## Sr2LaAl9 [R-3m], on the lattice of Ca2LaAl9
HSE12+SOC results
calculated band gap Eg: 0.0 eV

## CaMg2Se3 [Immm]
vdW-DF results
calculated band gap Eg: 2.2 eV

## ordered VTa0.5Nb0.5N2 [P3m1]
HSE06 results
calculated band gap Eg: 0.0 eV

## CdBe5S5Se [P3m1]
optB86b-vdW results
calculated band gap Eg: 1.8 eV